Computed values

Cs2BaV2O7 [R-3m, No. 166] by DFT (r2SCAN) -> electron mass (in the ab plane) 4.0 m_e, electron mass (along c) 2.7 m_e
Lu2ZnO4 [C2/m, No. 12] by DFT (r2SCAN) -> electron mass (at 19° from c) 0.50 m_e, electron mass (along b) 0.52 m_e, electron mass (at 19° from the normal to the bc plane) 0.55 m_e
Ho3CuSiS7 [P63, No. 173] by DFT (r2SCAN) -> electron mass (in the ab plane) 0.87 m_e, electron mass (along c) 0.72 m_e
Na3Tl3MnBr8 [R-3m] by r²SCAN+U+rVV10 -> electron mass (in the ab plane) 0.64 m_e, electron mass (along c) 0.53 m_e
Fr2CoO3 [Cmcm, No. 63] by r²SCAN+U -> electron mass (along c) 6.4 m_e, electron mass (along b) 25 m_e, electron mass (along a) 28 m_e
Rb2TmInI6 [R-3, No. 148] by r²SCAN+rVV10 -> electron mass (in the ab plane) 0.66 m_e, electron mass (along c) 1.1 m_e
C14H12F12I2N2 [P-1, No. 2] by r²SCAN+rVV10 -> electron mass (at 11° from [101]) 9.2 m_e, electron mass (at 31° from [10−1]) 12 m_e
RbK2SbCl6 [R3] by r²SCAN+rVV10 -> electron mass (in the ab plane) 4.2 m_e, electron mass (along c) 4.0 m_e
RaSr5O6 [C2/m, No. 12] by DFT (r2SCAN) -> electron mass (along [101]) 0.46 m_e, electron mass (along b) 0.48 m_e, electron mass (along [10−1]) 0.68 m_e
Co4Ta2O9 [P-3c1, No. 165] by r²SCAN+U -> electron mass (in the ab plane) 11 m_e, electron mass (along c) 20 m_e
C6H18N4O6 [P21/c, No. 14] by r²SCAN+rVV10 -> electron mass (at 24° from [101]) 4.8 m_e, electron mass (at 11° from [10−1]) 8.2 m_e, electron mass (along b) 31 m_e
CaGe3S4 [Pm, No. 6] by r²SCAN+rVV10 -> electron mass (along b) 0.21 m_e, electron mass (at 7° from a) 0.24 m_e, electron mass (at 7° from the normal to the ab plane) 3.8 m_e
Na2CeYSe4 [P2/m, No. 10] by r²SCAN+rVV10 -> electron mass (at 2° from the normal to the bc plane) 0.84 m_e, electron mass (along b) 0.89 m_e, electron mass (at 2° from c) 0.97 m_e
CsK3Ag2Sb2 [Pm] by r²SCAN+rVV10 -> electron mass (along b) 0.21 m_e, electron mass (along [10−1]) 0.57 m_e, electron mass (at 8° from [101]) 0.63 m_e
Mn6O7F5 [P1] by r²SCAN+U -> electron mass (at 5° from [10−1]) 5.7 m_e, electron mass (at 20° from [101]) 22 m_e
C11H8N4 [P21/m, No. 11] by r²SCAN+rVV10 -> electron mass (along b) 0.74 m_e, electron mass (at 25° from [10−1]) 2.1 m_e, electron mass (at 20° from [101]) 2.7 m_e
Cs3LiTh2S6 [C2/m] by r²SCAN+rVV10 -> electron mass (at 13° from a) 0.60 m_e, electron mass (along b) 0.75 m_e, electron mass (at 13° from the normal to the ab plane) 0.84 m_e
LaScGeO5 [C2/c, No. 15] by DFT (r2SCAN) -> electron mass (along b) 0.53 m_e, electron mass (at 11° from [101]) 0.56 m_e, electron mass (at 8° from [10−1]) 0.67 m_e
C5H11Cl3GaN [P-1, No. 2] by r²SCAN+rVV10 -> electron mass (at 25° from a) 0.94 m_e, electron mass (at 12° from [1−1−1]) 1.2 m_e, electron mass (at 7° from [11−1]) 1.7 m_e
CsNa2NbO4 [I-42m, No. 121] by DFT (r2SCAN) -> electron mass (in the ab plane) 0.61 m_e, electron mass (along c) 0.68 m_e
NaBa4Ga2B8O18Br3 [P42nm] by DFT (r2SCAN) -> electron mass (in the ab plane) 0.53 m_e, electron mass (along c) 0.56 m_e
C6H16Cl4N2O4Pd [P-1, No. 2] by r²SCAN+rVV10 -> electron mass (at 2° from b) 2.6 m_e, electron mass (at 8° from [10−1]) 19 m_e
Na3CaIn3Cl8 [R-3m, No. 166] by r²SCAN+rVV10 -> electron mass (in the ab plane) 0.57 m_e, electron mass (along c) 0.72 m_e
KSr2ScCl8 [P2/m, No. 10] by r²SCAN+rVV10 -> electron mass (at 13° from a) 11 m_e, electron mass (at 13° from the normal to the ab plane) 17 m_e